Mg3RhCu2In3 (P-62m), (10-10) surface, 19.7 Å film / DFT (r2SCAN) / computed energy gap: 0.00 eV
Hf₂TaSe₆, neutral Va(Se) (next to 3 Hf) in a sheet, 27-atom cell / DFT-PBEsol / work function φ: 4.93 eV
tetragonal Ca₄Pd₂N (I4/mmm), H(N), 1 in 5 / DFT (r2SCAN) / cell length a: 4.674 Å / c-axis length: 14.92 Å / average bond length at the dopant site (6 nearest neighbors): 2.491 Å / change in average atomic volume: -0.084 %
trigonal ordered Ge₀.₅₆₂₅Si₀.₄₃₇₅ (P3m1), In(Ge) (site 6 of 9), 1 in 27 / DFT-PBEsol / ΔE_sub: 0.87 eV
Fe6Co4PtNi (Amm2) / BEEF-vdW / N(E) within ~0.4 eV of EF: 0.916 states/eV per atom / spin polarisation of the electronic states near the Fermi level: -65.14 % / maximum site-projected spin moment: 2.720 μB
Al2MnWO8 (Cmmm), Mg substituting for Al, 1 in 4 / DFT (r2SCAN) / cell length a: 6.229 Å / unit-cell parameter b: 6.499 Å / c-axis length: 5.803 Å / average bond length at the dopant site (6 nearest neighbors): 2.027 Å / change in average atomic volume: 1.953 %
Cs2Sn2O3 (R-3m), neutral Cs vacancy (site 1 of 2), 28-atom cell / DFT (r2SCAN) / mean outward displacement of first-shell atoms from the defect site: 0.136 Å / largest displacement of a host atom: 0.140 Å
cubic CoSeS (P2₁3), (001) surface plane, 5.6 Å film / MACE-MPA-0 (machine-learned potential) / γ_surf: 0.46 J/m²
cubic Co₈N (Fm-3m), (111) surface plane, 16.4 Å film / hybrid DFT (HSE06) (remark: doubtful: the run may have ended in a false, metastable or unconverged electronic or spin state) / work function φ: 4.65 eV
NiAs-type SnCu, As(Cu), 25% As / hybrid DFT (HSE06) / N(E) within ~0.4 eV of EF: 0.349 states/eV per atom
monoclinic ordered Zr₀.₂₅Ti₀.₇₅Te₃ (Cm) / rVV10 / average volume per atom: 29.0 Å³/atom
tetragonal MgCd₂HgS₄ (I-42m), P(S), 1 in 16 / r2SCAN+D3(BJ)-ATM (remark: doubtful: it includes the strain energy of another functional's geometry) / ΔE_sub: 2.69 eV
monoclinic BaWO₄ (C2/c), Ir(W), 1 in 4 / DFT (r2SCAN) / ΔE_sub: 8.55 eV
monoclinic GaI₂ (C2), (100) surface plane, 16.5 Å film / rMS-RPBEl / electron affinity χ: 3.65 eV
TiRh3 (Pm-3m), Ru substituting for Ti, 1 in 8 / optB86b-vdW (remark: doubtful: it includes the strain energy of another functional's geometry) / ΔE_sub: 2.46 eV
trigonal Pd₂BiTe₃ (P-3m1), Mo(Bi), 1 in 6 / r2SCAN+rVV10 / ΔE_sub: 3.16 eV